First-principles data

Formula, Space group, Case, Method, Remark, Result
orthorhombic Ca2 Ge1 Si1, Amm2, -, PBEsol, without LO-TO splitting, highest zone-center phonon frequency 307 cm-1
orthorhombic Mg1 Se2, Pnnm, -, mTASK, -, calculated smallest direct gap 2.446 eV
tetragonal Al1 Hg2 Li1 Se4, I-4, (110) in-plane biaxial strain of +3%, PET-MAD-S 1.6+D3(BJ) (machine-learned potential), -, "energy relative to the unstrained cell 11.62 meV/atom; mean in-plane stress, positive in tension 2.347 GPa"
Ca4PTe2Cl, I4/mmm, -, AK13, doubtful, hole mass (harmonic mean over directions) 1.412 m_e
MgZnCd5Te7, Cm, -, PBEsol, -, longitudinal speed of sound in a polycrystal 3.319 km/s; transverse speed of sound in a polycrystal 1.629 km/s; elastic Debye temperature 169.7 K
tetragonal Ca1 Ge2 Ni1 Ru1, I-4m2, -, LDA, -, volume 16.5 Å³/atom
orthorhombic Ge1 O4 Ti1, C222₁, -, r2SCAN, -, calculated band gap 4.59 eV
Heusler NbRu₂Al, -, -, optB88-vdW, -, calculated band gap 0.00 eV
Y4TiAl5, P4/mmm, -, PBEsol, -, density of states within about 0.2 eV of the Fermi level 0.477 states/eV per atom; spin polarisation near the Fermi level -16.97 %; shear modulus (Hill average) 35.58 GPa; Young's modulus (Hill average) 91.82 GPa; elastic constant C11 89.56 GPa; elastic constant C12 65.50 GPa
triclinic Ag1 B1 Mg1 O3, P-1, -, PBEsol, -, elastic Debye temperature 417.9 K
trigonal Pt5 Se6 Te4, P3m1, uniaxial strain ∥ [11-20]: +0.75%, HSE06+D3(BJ), -, calculated band gap 0.00 eV
orthorhombic Al2 Ru1 W1, Amm2, -, r2SCAN+SOC, -, density of states within about 0.2 eV of the Fermi level 0.671 states/eV per atom
cubic Au1 Mg2 Ni1, Fm-3m, -, LDA, -, volume 14.9 Å³/atom
Mo3Al5, Fmm2, -, SCAN, -, formation energy -0.19 eV/atom
orthorhombic Au3 Cu3 Hf3 Ti2 Zr1, Cmm2, uniaxial strain ∥ [001]: +2.4%, HISS, -, calculated band gap 0.00 eV
kesterite Ag₂ZnSiSe₄, -, -, PET-OMAD-S (machine-learned potential), without LO-TO splitting, highest zone-center phonon frequency 386 cm-1